compound; space group; system; method; remark; result
monoclinic HfO2; P2_1/c; oxygen self-interstitial (O_i), net spin 1 μB at charge +1 and 0 μB at charge 0; r2SCAN + one-dimensional multiphonon theory with HSE06 coupling; "one vibration describes it poorly; the host also self-traps holes; from an extrapolated curve; near or past the s-wave limit, so it only shows fast capture; such values missed their lab check badly, and real capture can be far faster"; direct multiphonon capture cross-section at 300 K (hole capture at charge 0) 1.6e-17 cm²
4H-SiC; -; selenium incorporated on the carbon sublattice (SeC), on the hexagonal site of C, net spin 1 μB at charge +1 and 0 μB at charge 0; DD-r2SCAN + one-dimensional multiphonon theory with HSE06 coupling; "from an extrapolated curve; near or past the s-wave limit, so it only shows fast capture; such values missed their lab check badly, and real capture can be far faster"; direct multiphonon capture cross-section at 300 K (electron capture at charge +1) 1.7e-13 cm²
wurtzite GaN; P63mc; interstitial Ti, net spin 0 μB at charge +4 and 1 μB at charge +3; r2SCAN + one-dimensional multiphonon theory with HSE06 coupling; "the repulsion is overstated; such values missed their lab check badly, and real capture can be far faster"; direct multiphonon capture cross-section at 300 K (hole capture at charge +3) 1.2e-22 cm²